Calculated properties

ordered HgS₀.₂₅Se₀.₂₅Te₀.₅ in I4̄2m, No. 121 was studied in AM05, where its formation enthalpy equals -0.2 eV/atom.